Within DFT-r2SCAN, C on O's site next to a vacancy of O in monoclinic ZrO2 in P21/c (charge -2, on the O site with 4 Zr at 2.15 to 2.27 Å, atom: Zr with 5 O at 2.09 to 2.26 Å and 1 C at 2.14 Å, 2.1 Å from the defect) is found to have a net Bader charge on Zr in the ground state of 2.29 e and a change in Zr Bader charge relative to the perfect crystal of -0.37 e. The complex formed by a missing O atom and C substituting for O in monoclinic ordered Hf₀.₅Zr₀.₅O₂ in Pc, #7 (polar orthorhombic phase, Hf and Zr in alternate (001) planes, charge 0, on the O site with 2 Zr at 2.03 to 2.16 Å and 1 Hf at 2.13 Å and the O site with 2 Zr at 2.04 to 2.16 Å and 1 Hf at 2.13 Å) was studied in DFT-r2SCAN, where its Bader charge of one Zr atom 1.9 Å from the defect center equals 2.44 e, its Bader charge of one Hf atom 2.0 Å from the defect center equals 2.57 e, its Bader charge of one O atom 2.6 Å from the defect center equals -1.32 e, its Bader charge of one Zr atom 2.8 Å from the defect center equals 2.53 e, its Bader charge of one O atom 2.8 Å from the defect center equals -1.36 e and its mean QTAIM charge q(O) of 2 atoms 2.9 Å from the centre of the defect equals -1.32 e. Within r2SCAN on r2SCAN+rVV10 geometries, a Zr atom (in C11H24N3Zr, which has no bond to the surface; bonded to 3 N and 5 C) of reacted ZrCp(NMe2)3 (turned into C11H24N3Zr (with H from the slab, with no bond to the surface)) on Ru(0001) slab with H adatoms in threefold fcc sites at full monolayer coverage (coverage 0.99 per nm²) (remark: other products may be lower; a charge-transfer final state, so the main line may lie higher) is found to have a net Bader charge of the core-ionized zirconium atom, core-hole charge included of 1.96 e and a screening electrons gained by the adsorbate with the core hole (Bader count, which overstates charge transfer) of 0.91. A Zr atom (bonded to 4 F, and to 3 O of the surface) of intact adsorbed ZrF4 on hydroxylated α-Al₂O₃ (0001) facet with bridge-bonded OH at a surface concentration of 15.3/nm² (coverage 0.73 per nm²) was studied in r2SCAN on r2SCAN+rVV10 geometries, where its net Bader charge of the zirconium atom in the ground state equals 2.78 e, its net Bader charge of the core-ionized zirconium atom, core-hole charge included equals 2.91 e and its screening electrons gained by the adsorbate with the core hole (Bader count, which overstates charge transfer) equals 0.33.